Computed values

Crystal & Symmetry & System & Functional & Remark & Result \\
\hline
Σ49 (853)[-111] symmetric tilt grain boundary in diamond-cubic Si & - & - & DFT-PBEsol & not checked against measurements; a lower structure may exist; may not be converged; the cut leaves faces that lie above the crystal's plain ones; may depend on the cell's size & work of separation per unit area 2.40 J/m2 \\
gaseous SbOCl3⁺ & - & doublet, cation of: trichlorooxoantimony & ωB97X-D3(BJ) & - & E$_{ZPE}$ 0.167 eV; lowest harmonic frequency 63 1/cm; highest normal-mode frequency (harmonic) 692 1/cm \\
pair of neutral Sb and Os atoms in vacuum & - & lowest electronic state found, relative to the separated-atom limit & scalar-relativistic Hartree-Fock & not checked against measurements & interaction energy ΔE$_{int}$ at 0.4 Å 8430.8 eV; interaction energy ΔE$_{int}$ at 0.45 Å 5848.4 eV; interaction energy ΔE$_{int}$ at 0.5 Å 4193.4 eV; interaction energy ΔE$_{int}$ at 0.6 Å 2314.8 eV; interaction energy ΔE$_{int}$ at 0.7 Å 1332.2 eV; interaction energy ΔE$_{int}$ at 0.8 Å 788.9 eV \\
hexagonal GaN (P63mc) with Te substituting for 2.78% of the N atoms (1.2×10²¹ cm⁻³) & - & periodically repeated neutral dopants, lattice constants fixed at the undoped r2SCAN values, no SOC & DFT-r2SCAN & not checked against measurements & dopant-induced CB edge shift (host-core reference) -0.045 eV; CBM spectral weight 93 %; percentage contribution of tellurium to the conduction band minimum (CBM) 0.7 % \\
solid Sr(C14H23)2(thf) (C14H23 has SMILES CC(C)c1cc(C(C)C)c(C(C)C)[cH-]1) & - & C2/c molecular crystal with 2 formula units in the primitive unit cell & r2SCAN-D4//rev-vdW-DF2 & the same calculation in rev-vdW-DF2 missed its lab check on differences between like compounds & E$_{sub}$ (no ZPE or thermal corrections) 158.5 kJ/mol; estimated sublimation enthalpy ΔH$_{sub}$ at 298 K (static ΔE$_{sub}$ − 2RT) 153.6 kJ/mol; D4 dispersion contribution to the static sublimation energy 103.6 kJ/mol \\
amorphous In-Ga-Zn oxide (In:Ga:Zn = 3:1:2) & - & In atom (neighbours O at 2.05, 2.06, 2.09, 2.21 and 2.31 Å; nearest metal Zn at 3.14 Å), defect-free, quenched sample 5 & DFT-r2SCAN & not checked against measurements; a learned potential made the glass & initial-state In 1s binding energy relative to the average for indium in the defect-free film -0.15 eV \\
hydroxylated bixbyite Y2O3(111), with 3.1 bridging OH per nm² & - & surface Y atom (bonded to 6 O; 1.6 Å below the surface's top heavy atom; one of 13 alike) & r2SCAN on r2SCAN+rVV10 geometries & - & ground-state Bader charge of Y 2.20 e; QTAIM charge of Y in the presence of the core hole, including the hole's charge 2.49 e; CLS_max − CLS_min for Y 3d5/2 over like atoms (initial state) 0.48 eV \\
near-interface Si dangling bond with one O and two Si back-bonds at SiO$_{2}$-covered Si$_{0.75}$Ge$_{0.25}$(001) strained to Si & - & 0.7 Å into the Si0.75Ge0.25 from interface 2, total charge 0, reaction: Si-H → bare Si + H in a nearby bond & DFT-r2SCAN & one path at one site in one model; only H's modes are counted; the same calculation in HSE06 missed its lab check & zero-point energy contribution to the forward reaction barrier for hydrogen (¹H) -0.071 eV; zero-point correction to the forward migration or reaction barrier for ²H -0.050 eV; zero-point vibrational energy correction to the reverse activation barrier, ordinary hydrogen (¹H) -0.045 eV; ZPE(transition state) − ZPE(final state) for deuterium -0.032 eV; ZPE correction to the reaction energy (H) -0.026 eV; zero-point vibrational energy (ZPVE) correction to the energy of reaction, deuterium case -0.018 eV \\
hydroxylated monoclinic ZrO$_{2}$ ($\bar{1}$11) surface with a bridging OH density of 4.5 nm⁻² & - & reaction O-H* + Ru(EtCp)2 → O-Ru(EtCp)* + EtCpH (Ru(EtCp)2 = bis(ethylcyclopentadienyl)ruthenium) at a full inhibitor layer of butanethiol (bound by BuSH + OH* → C4H9S* + H2O; 3.0 per nm²), less one molecule per cell,, 1.33 nm² surface unit cell & ωB97M-V//r2SCAN+rVV10 & not checked against measurements; from a constrained structure, not a true saddle & transition-state energy referenced to the reactants at infinite separation 1.61 eV; E$_{TS}$ − E$_{IS}$, with the adsorbed state as initial state (IS) 2.86 eV; transition-state energy difference between the inhibited and uninhibited surfaces (inhibited − uninhibited, each at its best site) 0.60 eV \\
tantalum nitride & Fm$\bar{3}$m, #225 & (100) surface plane, 15.4 Å thick slab, relaxed (1×1) surface cell, cleaved between planes 2.20 Å apart, both surfaces terminated by Ta and N, Ta atom 0.40 Å below the topmost atom & DFT-r2SCAN & in r2SCAN the structure is unstable, or nearly so, even before it's strained; may depend on the slab's thickness; r2SCAN probably overstates the clean faces' magnetism & out-of-plane displacement Δz from the bulk site (positive outward) -0.20 Å; displacement parallel to the surface from the ideal bulk site 0.25 Å; Bader effective charge Q 1.79 e; minimum Ta-N distance 2.135 Å \\
Ge(100)-(2×1), with one H on each dimer atom & - & band of the rock of CH3 bonded to Si (the highest in wavenumber of 3 such; 3 modes per cell) at the reacting site after the step Ge-H* + SiMe3(NMe2) → Ge-SiMe3* + HNMe2, 1.3 nm² cell & r2SCAN+rVV10 & not checked against measurements; this method's intensities are noisy on Si and Ge, and weak ones by twofold or more; the product may have lower forms & integrated IR absorption intensity per cell, polarised along the surface normal 79 km/mol \\
polar dissociation of an isolated CF$_{3}$CF$_{2}$CH$_{3}$ molecule to CH$_{3}$CF$_{2}$⁺ and CF$_{3}$⁻ by electron impact & - & parent molecule: 1,1,1,2,2-pentafluoropropane & ωB97M-V//ωB97X-D3(BJ) & not checked against measurements & thermochemical threshold E$_{th}$(0 K) 9.94 eV \\
W_4 on TiN(111) with the next N plane completely substituted by NH groups & - & lowest-energy structure found, unreacted with the surface & DFT-PBEsol & the same calculation in r2SCAN+rVV10 missed its lab check; a larger cell may hold a lower, longer shape; rests on an intact structure that is metastable against reacting with the surface; an idealized termination & energy released per atom when isolated adatoms aggregate into the cluster (positive if exothermic) 1.00 eV; energy required to detach a single atom from the cluster onto the bare surface as an isolated adatom 2.59 eV; per-atom energy with the bulk metal as zero 2.67 eV; energy released per atom on forming the adsorbed cluster from free gas-phase atoms (positive if exothermic) 6.48 eV; energy required to break up into separate 2- and 2-atom clusters on the surface 2.64 eV \\
4H-SiC (P63mc) doped with gallium to 1.0×10²¹ cm⁻³ (2.08% of the carbon sites) & - & periodic supercell, dopant charge state q = 0, h site next to 4 Si, undoped r2SCAN cell parameters, site point group 3m, SOC not included & TASK on r2SCAN geometries & not checked against measurements; another form is close in energy, and other methods may prefer it & dopant-induced shift of the lowest split conduction-band-edge level in the minority spin channel -0.128 eV; spectral weight of the lowest level of the split conduction band edge (minority spin) 30 %; doping-induced shift of the second-lowest level of the split conduction band edge (minority spin) 0.069 eV; minority-spin spectral weight of the second-lowest level of the split conduction band edge 65 % \\
loss of O⁻ from gaseous HfOI$_{2}$⁻ to give HfI$_{2}$ & - & - & ωB97M-V//ωB97X-D3(BJ) & not checked against measurements; spin-contaminated & dissociation energy at 0 K 8.12 eV \\
HN(CH$_{3}$)$_{2}$(ads) → N(CH$_{3}$)$_{2}$(ads) + H(ads) on CoSi(100) with mixed Co/Si termination & - & - & RPBE//rev-vdW-DF2 & - & barrier height from the adsorbed reactant to the transition state 1.30 eV; apparent activation energy relative to the gas-phase reactant 0.64 eV \\
amorphous In-Ga-Zn oxide (In:Ga:Zn = 1:2:1) & - & Ga atom (bonded to 4 O at 1.80 to 1.93 Å) (the higher in coupling of 2 such), defect-free, quenched sample 3 & DFT-r2SCAN & such values missed their lab check; a learned potential made the glass & ⁷¹Ga quadrupole coupling C_Q (eQV_zz/h) 16.9 MHz; asymmetry parameter of the nuclear quadrupole interaction 0.78 \\
the reaction CH3NC(CH3)O* → CH3NC(CH2)O* + H* on Ru(10-11) & - & - & harmonic transition-state theory on optB88-vdW//rev-vdW-DF2 & the same calculation in rev-vdW-DF2 missed its lab check on barriers & log10 of the forward rate coefficient in s⁻¹ at 200 °C 7.5; log10 of the forward rate coefficient in s⁻¹ at 300 °C 8.4; log10 of the forward rate coefficient in s⁻¹ at 400 °C 9.1; base-10 logarithm of the per-site reverse rate constant in s⁻¹ at 300 °C and unit coverages 6.0 \\
gas-phase reaction CH2NH → CHNH + H & - & - & ωB97M(2)//PBE0-D3(BJ) & not checked against measurements & reaction enthalpy Δ$_{r}$H at T = 298 K 400.2 kJ/mol \\
(001)-oriented SrTiO$_{3}$/SrHfO$_{3}$ perovskite superlattice & - & 1 and 1 cation planes in turn, stress-free, space group Pc, pseudocubic axes a ≤ b, single domain at 0 K and fixed strain & DFT-PBEsol & the same calculation in r2SCAN+rVV10 missed its lab check; the cell is polar, so this may be a frozen ferroelectric's response; its symmetry isn't settled; omits the quantum motion that keeps real SrTiO3 non-polar & dielectric constant κ normal to the layers, averaged over the field range ±1 MV/cm 48.9; polarization induced by 1 MV/cm (normal to the layers, in the stiffer sense) 4.21 μC/cm²; energy density stored at 1 MV/cm (normal to the layers, in the stiffer sense) 2.09 J/cm³; polarization induced by 1 MV/cm (normal to the layers, in the softer sense) 4.28 μC/cm²; energy density stored at 1 MV/cm (normal to the layers, in the softer sense) 2.14 J/cm³ \\
Si vacancy near the interface of SiO2 on Si(001) under 1.5% biaxial tension & - & 4-fold Si-coordinated site in Si, 7.6 Å away from interface 1, E$_{F}$ = E$_{V}$(Si), μ from elemental Si & HISS & one site in one model; not checked against measurements & E^f (q = +2) 4.49 eV; E^f (q = +1) 4.24 eV; E^f (q = 0) 4.62 eV; E^f (q = -1) 5.33 eV \\
adlayer of atomic Ru on Ru/Si-terminated CsCl-type RuSi(110) & - & 0.97 nm² surface supercell & rev-vdW-DF2 & not checked against measurements; the surface itself rearranges; lies above a mixture of thinner and denser layers in rev-vdW-DF2; the program warned about an electronic state & average formation energy per adsorbate at a coverage of 10.3 nm⁻², relative to bulk Ru 1.07 eV \\
BSc$_{3}$Tl & Pm$\bar{3}$m, #221 & relaxed using the r2SCAN functional & r2SCAN + spin-orbit coupling & - & ρ₀λ product (constant mean free path approximation) 19.9 ×10⁻¹⁶ Ω m² \\
a-InGaZnO$_{4}$ obtained at a quenching rate of 270 K ps⁻¹ & - & In atom (bonded to 5 O at 2.02 to 2.23 Å), pristine, quenched model 6 & r2SCAN with semicore states & such values missed their lab check, which had only other elements; a learned potential made the glass & C_Q (e²qQ/h) of ¹¹⁵In -311 MHz \\